bare TiN(100), bis(ethylcyclopentadienyl)ruthenium adsorbed on a full inhibitor layer of 1-hexyne (bound by BuCCH → C6H9* + ½ H2; 5.6 per nm²), less one molecule per cell,, 1.78 nm² cell by transition-state theory on rev-vdW-DF2//r2SCAN+rVV10 (remark: not checked against measurements; its electronic state is in doubt; with estimated vibrations) → log10 of the rate constant of molecular desorption in s⁻¹ (150 °C) 12.4
amorphous HfO2 with 6.7 OH/nm², MoO2Cl2 adsorbed on a full inhibitor layer of aniline (bound by aniline + OH* → C6H6N* + H2O; 4.2 per nm²), 1.19 nm² cell by transition-state theory on optB88-vdW//r2SCAN+rVV10 (remark: not checked against measurements; one patch of a glass that a learned potential made; with estimated vibrations) → log10 of the rate constant of molecular desorption in s⁻¹ (250 °C) 12.2
clean (0001) surface of ruthenium, tetrakis(dimethylamido)hafnium adsorbed on a full inhibitor layer of (dimethylamino)trimethylsilane (bound by SiMe3(NMe2) → SiC5H14N* + ½ H2; 1.9 per nm²), 1.57 nm² cell by transition-state theory on optB88-vdW//r2SCAN+rVV10 (remark: not checked against measurements; with estimated vibrations) → log10 of the rate constant of molecular desorption in s⁻¹ (150 °C) 10.2, log10 of the rate constant of molecular desorption in s⁻¹ (250 °C) 12.0, log10 of the rate constant of molecular desorption in s⁻¹ (350 °C) 13.1
Si(100)-2×1:H, with a single H on every dimer atom, MoO2Br2 adsorbed, 1.18 nm² cell by transition-state theory on HSE06-D3(BJ)//r2SCAN+rVV10 (remark: not checked against measurements) → log10 of the rate constant of molecular desorption in s⁻¹ (150 °C) 9.7, log10 of the rate constant of molecular desorption in s⁻¹ (250 °C) 11.1, log10 of the rate constant of molecular desorption in s⁻¹ (350 °C) 12.0, log10 of the rate constant of molecular desorption in s⁻¹ (450 °C) 12.7
amorphous SiO2 with 4.1 OH/nm², tricarbonyl(trimethylenemethane)ruthenium adsorbed on a full inhibitor layer of acetic acid (bound by AcOH + OH* → C2H3O2* + H2O; 3.4 per nm²), 1.45 nm² cell by transition-state theory on rev-vdW-DF2//r2SCAN+rVV10 (remark: not checked against measurements; one patch of a glass that a learned potential made; the slab has a lower form; with estimated vibrations) → log10 of the rate constant of molecular desorption in s⁻¹ (150 °C) 12.5
clean (111) surface of platinum, MoO2Cl2 adsorbed on a full inhibitor layer of (dimethylamino)trimethylsilane (bound by SiMe3(NMe2) → SiC5H14N* + ½ H2; 1.8 per nm²), 1.67 nm² cell by transition-state theory on rev-vdW-DF2//r2SCAN+rVV10 (remark: not checked against measurements; with estimated vibrations) → log10 of the rate constant of molecular desorption in s⁻¹ (250 °C) 12.7
amorphous Al2O3 with 7.2 OH/nm², full inhibitor layer of 1,3-dimethylimidazol-2-ylidene (bound by IMe → IMe*), 1.11 nm² cell, 0.9 molecules per nm² by transition-state theory on optB88-vdW//r2SCAN+rVV10 (remark: r2SCAN+rVV10 missed its lab check on layers' densities and losses; one more molecule would fit; one patch of a glass that a learned potential made; the slab has a lower form) → log10 of the rate constant of molecular desorption in s⁻¹ (150 °C) -3.9, log10 of the rate constant of molecular desorption in s⁻¹ (250 °C) 0.3, log10 of the rate constant of molecular desorption in s⁻¹ (350 °C) 3.1, log10 of the rate constant of molecular desorption in s⁻¹ (450 °C) 5.2
m-ZrO2(-111) hydroxylated with 4.5 bridging OH nm⁻², HfCl4 adsorbed on a full inhibitor layer of trimethoxy(propyl)silane (bound by Si(nPr)(OMe)3 + H* → SiC5H13O2* + CH4O; 2.3 per nm²), 1.33 nm² cell by transition-state theory on HSE06-D3(BJ)//r2SCAN+rVV10 (remark: not checked against measurements; with estimated vibrations) → log10 of the rate constant of molecular desorption in s⁻¹ (150 °C) 11.1, log10 of the rate constant of molecular desorption in s⁻¹ (250 °C) 12.1, log10 of the rate constant of molecular desorption in s⁻¹ (350 °C) 12.8